According to r2SCAN+D3(BJ)+SOC, Al3Au2 in P-3m1, no. 164 has a mean atomic volume of 17 A^3/atom.
According to EAM (force field), Fe3Ni4Pt in Pmmm, no. 47 has a lowest ω_opt(Γ) (< 0 if imaginary) of 65.84 cm⁻¹.
According to HSE06, Mg2O3V in Immm, no. 71 (+1% uniaxial strain along [010]) has a mean atomic volume of 10 A^3/atom.
At the r2SCAN+D3(BJ) level, MgO4Sn3 in I4mm, no. 107 shows a mass per unit volume of 5.485 g/cm³, an average nearest-neighbor distance of 2.071 Å, a lattice constant a of 5.373 Å, a unit cell dimension c of 9.321 Å and an average distance from the Mg site to its 4 nearest neighbors of 1.993 Å.